1. Ni5Sn(100) surface in Cmmm, 5.5 Å thick film: r2SCAN net magnetization 0.32 μB/atom
2. YTi2Ga2(100) surface in I4/mmm, 8.0 Å thick film: r2SCAN net magnetization 0.56 μB/atom
3. CrRu3 in P63/mmc, (0001) surface, 6.3 Å film: PBEsol net magnetization 0.19 μB/atom
4. Mn4PAs3 in Pm: r2SCAN (remark: doubtful) net magnetization 1.79 μB/atom
5. RuAgCu2(11-20) surface in P3m1, 8.0 Å thick film: HSE06 net magnetization 0.36 μB/atom
6. ScHfCoZn in P4mm, (110) surface, 9.0 Å film: HSE06 net magnetization 0.04 μB/atom
7. Co4PdNi(010) surface in Amm2, 3.8 Å thick film: HSE06 (remark: doubtful: the run may have ended in a false, metastable or unconverged electronic or spin state) net magnetization 1.56 μB/atom
8. TiPdIn(10-10) surface in P-62m, 11.0 Å thick film: PBEsol net magnetization 0.14 μB/atom
9. HfVO4 in P21/c, (001) surface, 14.6 Å film: r2SCAN net magnetization 0.17 μB/atom
10. TiTa2Se4(110) surface in C2/m, 13.1 Å thick film: PBEsol net magnetization 0.11 μB/atom
11. GdPt2Si2 in P4/nmm: HSEsol net magnetization 1.44 μB/atom
12. WVO4 in Pmn21: r2SCAN+rVV10 net magnetization 0.35 μB/atom
13. TaNbMoMn(110) surface in F-43m, 6.6 Å thick film: r2SCAN net magnetization 0.50 μB/atom
14. TiCo4Au in F-43m: r2SCAN (remark: doubtful) net magnetization 0.96 μB/atom
15. Zr3Mn2Au(110) surface in P4/mmm, 8.9 Å thick film: HSE06 net magnetization 0.69 μB/atom
16. FeCo2Pt, (100) thin film, thickness ≈ 7 Å, Cu substituted for the outermost Fe: HISS net magnetization 1.55 μB/atom
17. Ti5MnPt6(001) surface in Immm, 17.6 Å thick film: BEEF-vdW net magnetization 0.23 μB/atom
18. Mn2AlSi in I4/mmm: r2SCAN+rVV10 net magnetization 1.19 μB/atom
19. Mn5PtC2 in Immm: r2SCAN net magnetization 1.98 μB/atom
20. UBi in Fm-3m: LDA net magnetization 1.32 μB/atom
21. Fe3Al, (10-10) thin film, thickness ≈ 9 Å, indexed as {10-10} in the underlying hexagonal cell, Ni substituted for the outermost Fe: HSE06 net magnetization 1.84 μB/atom
22. Sr2IrO3, (100) thin film, approximately 7 Å thick, indexed in the ordered unit cell, with Co on the outermost Ir sites: optB88-vdW net magnetization 0.18 μB/atom
23. PuIr2Si2 in P4/nmm, (100) surface, 4.1 Å film: PBEsol (remark: not the ground state) net magnetization 1.10 μB/atom
24. Rh3CrAs4 in Pm: HSE06 net magnetization 0.25 μB/atom
25. Cs2RbMnO4 in Imm2: r2SCAN net magnetization 0.25 μB/atom
26. Ti4IrCo in P4/mmm, (101) surface, 11.5 Å film: r2SCAN net magnetization 0.16 μB/atom
27. MnAlSi in P4/nmm: PBEsol net magnetization 0.54 μB/atom
28. Pd3Ni2(110) surface in C2/c, 8.2 Å thick film: vdW-DF-C09 net magnetization 0.52 μB/atom
29. VHfTaO6 in P42nm, (100) surface, 7.1 Å film: PBEsol net magnetization 0.22 μB/atom
30. Mg2VBr6 in C2/m, two-dimensional structure, 1-layer: r2SCAN+D3(BJ) net magnetization 0.33 μB/atom
31. Fe2CuAl3(110) surface in P4/mmm, 6.1 Å thick film: PBEsol net magnetization 0.50 μB/atom
32. FeCu8(100) surface in I4/mmm, 7.6 Å thick film: HSE12 (remark: not the ground state) net magnetization 0.42 μB/atom